First-principles data

According to PET-OMAD-S (machine-learned potential), SrSnC (P4/nmm) has a lowest optical phonon at the zone centre (negative if imaginary) of 81.27 cm⁻¹.
At the HSE06 level, Ag2CdPbS4 (I-42m) shows an energy of formation of -0.29 eV per atom.
At the r2SCAN level, Mo$_{7}$Ge (Pm$\bar{3}$) shows a density of states within about 0.2 eV of the Fermi level of 0.737 states/eV per atom.
According to HSE06+D3(BJ), SnPt$_{2}$S$_{2}$Se$_{4}$ (C2) has a calculated band gap of 0.84 eV.